Computed values

Calculations on a free-standing (101) film of 6 cation layers cut from anatase (I41/amd) TiO2 (2×1 cell, bare, doped with 2 N for O and 1 O vacancy per 39 Å² cell, dopants in the middle layers) with r2SCAN+rVV10 (remark: not checked against measurements) yield an average number of cations bonded to N of 3, an average N bond length of 1.875 Å, an average Bader charge on the nitrogen atoms of -1.36 e, a minimum N–N separation of 2.51 Å, a minimum distance between N and the oxygen vacancy of 2.20 Å and a bond-vector change averaged over bonds far from the dopants of 0.02 Å.
With r2SCAN+rVV10, we obtain for an isolated slab with 6 metal-atom layers built from bulk ferroelectric Pca21 Hf₀.₅Zr₀.₅O₂ in the (010) orientation (polar axis c, Hf and Zr in alternate planes, 2×1 cell, bare, doped with 2 N for O and 1 O vacancy per 53 Å² cell, dopants in the middle layers) (remark: not checked against measurements; the doped film is only metastable) an average number of cations bonded to N of 4, an average N bond length of 2.140 Å, an average Bader charge on the nitrogen atoms of -1.65 e, a minimum N–N separation of 3.55 Å, a minimum distance between N and the oxygen vacancy of 3.91 Å and a bond-vector change averaged over bonds far from the dopants of 0.10 Å.
Calculations on an unsupported (101̄0) nanosheet of 6 cation layers taken from the wurtzite polymorph of ZnO (P6_3mc) (2×1 cell, bare, doped with 2 N for O and 1 O vacancy per 34 Å² cell, dopants in the middle layers) with r2SCAN+rVV10 (remark: not checked against measurements) yield an average number of cations bonded to N of 4, an average N bond length of 1.910 Å, an average Bader charge on the nitrogen atoms of -1.42 e, a shortest distance from O vacancy to N of 3.17 Å, a minimum N–N separation of 4.52 Å and a bond-vector change averaged over bonds far from the dopants of 0.03 Å.